1. Al4AsP3 in P-43m, #215: PET-MAD-S 1.6+D3(BJ) (machine-learned potential) volume 20.8 Å³ per atom
2. Fe2CoNi in P4/mmm, #123: GGA-PBEsol volume 11.0 Å³ per atom